First-principles data

MgZnO2 (R3m), +1.5% biaxial strain in the (0001) plane, other dimensions held by GGA-PBEsol -> lowest ω_opt(Γ) (< 0 if imaginary) 120.2 cm-1
AgCuSb2 (P-3m1) by PET-OMat-S (machine-learned potential) -> lowest ω_opt(Γ) (< 0 if imaginary) 67.57 cm-1